When TaNb5C3Te6 (Cm, no. 8) is calculated with HSE03, the density of electronic states g(E) within roughly 0.4 eV on either side of the Fermi level is 0.249 states/eV per atom.

We ran GGA-PBEsol on YLu2Sc3Pd6 (Immm) (-1% uniaxial strain along [001]) and found that its density of electronic states g(E) within roughly 0.4 eV on either side of the Fermi level is 0.661 states/eV per atom, its strain energy per atom is 0.633 meV/atom and its uniaxial stress (+ tensile, − compressive) is -1.087 GPa.

When La2Co17 (R-3m, no. 166) is calculated with HSE, the density of electronic states g(E) within roughly 0.4 eV on either side of the Fermi level is 0.305 states/eV per atom, the degree of spin polarisation around E_F is -31.30 % and the maximum site-projected spin moment is 2.107 μB.

When In6NSb2PAs2 (Cm) (-1.2% biaxial strain in the (001) plane) is calculated with LDA, the density of electronic states g(E) within roughly 0.4 eV on either side of the Fermi level is 0.149 states/eV per atom.